DFT results

compound & space group & case & method & remark & result \\
\hline
chalcopyrite CuAlSe2 & - & (110) facet, CuAlSe2-terminated, with CuAlSe2 beneath & r2SCAN meta-GGA & - & tensile surface stress averaged over directions 0.5 N/m \\
Zr3GeO8 & I-42m, tetragonal & V_Zr, site 4d at 0 0.5 0.25, in the growth that favours it most & r²SCAN with HSE06 band edges & - & formation energy with Fermi level at valence band top (charge +4) 3.31 eV; formation energy with Fermi level at valence band top (charge +3) 3.96 eV; formation energy with Fermi level at valence band top (charge +2) 4.80 eV; formation energy with Fermi level at valence band top (charge +1) 5.53 eV; formation energy with Fermi level at valence band top (charge 0) 7.19 eV; formation energy with Fermi level at valence band top (charge -1) 8.87 eV \\
Sr3Te2S & I4/mmm, tetragonal & N_Te & r²SCAN+rVV10 with HSE06 band edges & - & emission width at 300 K (electron capture at charge 0) 0.46 eV \\
MnAlSi & I4mm & (101) surface, ending in half a plane of Si over Al, from the bulk band edges & HSE06 hybrid DFT & - & ionization potential 4.76 eV \\
MgZn2(AsO4)2 & P21/c, monoclinic & F_O, site 4e at 0.28 0.64 0.46 & r²SCAN with HSE06 band edges & - & zero phonon line (hole capture at charge -1) 3.24 eV; relaxation energy (hole capture at charge -1) 1.48 eV; mean phonon energy (hole capture at charge -1) 47 meV; lower bound on the Huang Rhys factor (hole capture at charge -1) 31.6; classical barrier to nonradiative capture (hole capture at charge -1) 0.53 eV; emission peak if radiative (hole capture at charge -1) 1.77 eV \\
potassium bismuth sulfide (KBiS2) & R-3m, rhombohedral & V_Bi, in the growth that favours it most & r²SCAN+rVV10 with HSE06 band edges & further charges may be stable & formation energy with Fermi level at valence band top (charge +1) 1.06 eV; formation energy with Fermi level at valence band top (charge 0) 2.73 eV; formation energy with Fermi level at valence band top (charge -1) 3.58 eV; formation energy with Fermi level at valence band top (charge -3) 5.26 eV \\
monoclinic ZrO2 & P21/c & Si on Zr's site next to interstitial F & HSE06 hybrid DFT & some electrons of Si_Zr–F_i(-3) may be the host's own; Si_Zr–F_i can rearrange into a lower defect; some electrons of Si_Zr(-2) may be the host's own; F_i can rearrange into a lower defect & binding energy (positive if they attract) (Fermi level at the conduction band's bottom) 0.10 eV \\
Ca2V3O8 & C2/m & (110) surface, ending in O over O and CaV & r²SCAN+U & - & filled surface states above valence top 0.40 eV; tensile surface stress averaged over directions 0.2 N/m \\
barium strontium oxide (Ba5SrO6) & C2/m, monoclinic & V_Ba, site 4g at 0 0.34 0, in the growth that favours it most & r²SCAN with HSE06 band edges & further charges may be stable & formation energy with Fermi level at valence band top (charge -1) 2.98 eV; formation energy with Fermi level at valence band top (charge -2) 3.67 eV \\
In3GaO6 & Ia-3 & interstitial O, in the growth that favours it most & r²SCAN with HSE06 band edges & - & formation energy with Fermi level in mid gap 2.80 eV \\
Ca3Ir4Si4 & I-43m & (110) surface, ending in Ir over Si & r2SCAN meta-GGA & - & work function 3.88 eV \\
orthorhombic Sr2SiO4 & - & (100) facet, terminated by half a layer of Sr2O2, with Sr, O, 2 O, Si, Si, 2 O, O, Sr and Sr2O2 beneath & r2SCAN meta-GGA & - & surface energy 1.11 J/m² \\